When monoclinic Sr₆Bi₃As (#14) is calculated with HSE06, the theoretical direct band gap is 0.82 eV, the theoretical band gap including spin-orbit coupling is 0.51 eV and the theoretical lowest direct bandgap including spin-orbit interaction is 0.51 eV.
We ran r²SCAN on Li4ZrIrO6 (C2) and found that its theoretical direct band gap is 0.34 eV.
When orthorhombic C₅H₄Cl₂N₂O (#33) is calculated with r2SCAN+rVV10, the theoretical direct band gap is 3.87 eV.
When monoclinic CaRuO₄F (#12) is calculated with HSE06, the theoretical direct band gap is 1.64 eV.
When rhombohedral ZnNi₂IrO₆ (#146) is calculated with HSE06, the theoretical direct band gap is 1.08 eV.
We ran HSE06 on bobierrite (Mg₃(PO₄)₂·8H₂O) and found that its theoretical direct band gap is 6.98 eV and its theoretical band gap including spin-orbit coupling is 6.98 eV.
When monoclinic RbTiSbO₄ (#11) is calculated with HSE06, the theoretical direct band gap is 4.38 eV, the theoretical band gap including spin-orbit coupling is 4.15 eV and the theoretical lowest direct bandgap including spin-orbit interaction is 4.37 eV.
We ran HSE06 on tetragonal GaPH₄Cl₄ (#88) and found that its theoretical direct band gap is 5.94 eV and its theoretical band gap including spin-orbit coupling is 5.89 eV.
When AgGa2O2(PO4) (C2/c) is calculated with HSE06, the theoretical direct band gap is 4.10 eV and the theoretical band gap including spin-orbit coupling is 3.91 eV.
When orthorhombic ordered Ba₂.₅Sr₀.₅As₂ (#71) is calculated with HSE06, the theoretical direct band gap is 0.25 eV, the theoretical band gap including spin-orbit coupling is 0.21 eV and the theoretical lowest direct bandgap including spin-orbit interaction is 0.22 eV.
We ran HSE06 on monoclinic Sr₃Ag₂Br₈ (#12) and found that its theoretical direct band gap is 4.09 eV and its theoretical band gap including spin-orbit coupling is 4.07 eV.
When rhombohedral NaLi₂CrF₆ (#146) is calculated with HSE06, the theoretical direct band gap is 6.02 eV.